BEEF-vdW on rev-vdW-DF2 geometries run on bare Cu(111), ordered monolayer of the phosphonic acid C18H39O3P (R-PO(OH)2 → RPO3* + H2, R = octadecyl), 5.21 molecules per nm², 2 per cell (remark: not checked against measurements) finished: work function of the uncoated surface = 4.99 eV